{"compound": "SeSn2Te", "space_group": "P4/mmm, tetragonal", "method": "RPA@r2SCAN", "remark": "doubtful: the cell and its end members may not have kept one structure", "energy of mixing from SnTe and SnSe in the Fm-3m structure [meV/atom]": 31.70}